First-principles data

r²SCAN molecular dynamics predicts that the recoil ejection of HfF from the surface of fluorinated monoclinic HfO2(-111), with 18.3 F per nm² (kick along the outward normal to the group HfF as a whole, which has 3 Hf-O and 4 Hf-F bonds to the surface and whose Hf lies 1.78 Å below the highest atom, 1.31 nm² cell at 0 K) (remark: not checked against measurements) has an outward kinetic energy left to the HfF3 once it has escaped (estimated after a recoil of 13.96 eV) of 0.62 eV, an outward kinetic energy left to the HfF3 once it has escaped (estimated after a recoil of 17.21 eV) of 3.97 eV and an outward kinetic energy left to the HfF3 once it has escaped (estimated after a recoil of 28.68 eV) of 14.08 eV.